Simulation summary

Calculations on a sheet of manganese iron fluoride (MnFeF$_4$) with DFT-PBEsol yield a work function Φ of 4.77 eV.
With DFT-PBEsol, we obtain for a sheet of indium telluride (In$_2$Te$_3$) (keeping the Sb$_2$Te$_3$ lattice) a work function Φ of 5.42 eV.
Calculations on a sheet of NbTe2 with DFT-PBEsol yield a work function Φ of 4.70 eV.
With DFT (r2SCAN), we obtain for a sheet of tin telluride (SnTe$_2$) a work function Φ of 5.37 eV.
With optB88-vdW, we obtain for a sheet of TiMoTe4 a work function Φ of 4.93 eV.
With DFT-PBE, we obtain for a sheet of chromium telluride (CrTe$_2$) (+0.8% uniaxial strain along the shortest lattice vector) a work function Φ of 5.05 eV.
With DFT-PBE, we obtain for a sheet of SnHfS$_2$Se$_2$ (in-plane ε$_{xx}$ = ε$_{yy}$ = -0.8%) a work function Φ of 6.10 eV.
Calculations on a sheet of ZrSnSe4 with DFT-PBE yield a work function Φ of 5.87 eV.